Calculated properties

Crystal	Symmetry	Functional	Result
Sr2CaAg3Sn4	P-4m2	r2SCAN	shortest Ag–Sn bond length 2.73 Å; shortest Ca–Sn bond length 3.07 Å; shortest Sr–Ag bond length 3.47 Å
MnTiTe3	R-3	r2SCAN+rVV10	shortest Ti–Te bond length 2.75 Å; shortest Mn–Te bond length 2.79 Å
VNaBr4	P-1	r2SCAN+U+rVV10	shortest V–Br bond length 2.51 Å; shortest Na–Br bond length 2.87 Å
BaMnPoO6	P312	r2SCAN	shortest Mn–O bond length 1.91 Å; shortest Po–O bond length 2.05 Å; shortest Ba–O bond length 2.70 Å
NaGaTa(PO4)3	R3c	r2SCAN	shortest P–O bond length 1.50 Å; shortest Ga–O bond length 1.92 Å; shortest Ta–O bond length 1.95 Å; shortest Na–O bond length 2.35 Å
Ti2Zr2Mg3	Cmmm	r2SCAN	shortest Zr–Ti bond length 2.97 Å; nearest-neighbour Mg–Mg distance 2.98 Å
YPt3Cu2	P6/mmm	r2SCAN	shortest Pt–Cu bond length 2.55 Å; shortest Y–Cu bond length 3.09 Å
InIrSr2C	P4/mmm	r2SCAN	shortest Ir–C bond length 1.94 Å; shortest Sr–C bond length 2.78 Å; shortest Sr–In bond length 3.39 Å